First-principles data

[DFT (r2SCAN)] LiAgS in F-43m, temperature: 300, carriers: holes, doping: 19: AMSET hole mobility along the second-best axis at 300 K = 17 cm2/V·s, relative contribution of polar optical phonons to hole scattering in the pure crystal at 300 K = 86 %, μ_h (p = 10¹⁹ cm⁻³, 300 K, AMSET) = 23 cm2/V·s, electrical conductivity σ computed with AMSET for 10¹⁹ cm⁻³ hole doping at 300 K = 37 S/cm, ZT_max (p-type, T = 300 K, κ_ph assumed) = 0.41, hole deformation potential = 1.8 eV
[DFT (r2SCAN)] Mg6SbPN2 in P4/mmm, temperature: 300, carriers: holes, doping: 19: AMSET hole mobility along the second-best axis at 300 K = 35 cm2/V·s, relative contribution of polar optical phonons to hole scattering in the pure crystal at 300 K = 99 %, Fröhlich scattering rate for holes in the pristine material at 300 K = 56.2 per ps, μ_h (p = 10¹⁹ cm⁻³, 300 K, AMSET) = 135 cm2/V·s, electrical conductivity σ computed with AMSET for 10¹⁹ cm⁻³ hole doping at 300 K = 216 S/cm, ZT_max (p-type, T = 300 K, κ_ph assumed) = 0.17
[DFT (r2SCAN)] TlHoS2 in R-3m, temperature: 300, carriers: holes, doping: 19: AMSET hole mobility along the second-best axis at 300 K = 29 cm2/V·s, relative contribution of polar optical phonons to hole scattering in the pure crystal at 300 K = 98 %, μ_h (p = 10¹⁹ cm⁻³, 300 K, AMSET) = 89 cm2/V·s, electrical conductivity σ computed with AMSET for 10¹⁹ cm⁻³ hole doping at 300 K = 142 S/cm, ZT_max (p-type, T = 300 K, κ_ph assumed) = 0.14, hole deformation potential = 2.3 eV
[DFT (r2SCAN)] ScHI2 in R3m, temperature: 300, carriers: holes, doping: 19: AMSET hole mobility along the second-best axis at 300 K = 22 cm2/V·s, relative contribution of polar optical phonons to hole scattering in the pure crystal at 300 K = 76 %, μ_h (p = 10¹⁹ cm⁻³, 300 K, AMSET) = 25 cm2/V·s, electrical conductivity σ computed with AMSET for 10¹⁹ cm⁻³ hole doping at 300 K = 40 S/cm, ZT_max (p-type, T = 300 K, κ_ph assumed) = 0.24, hole deformation potential = 1.8 eV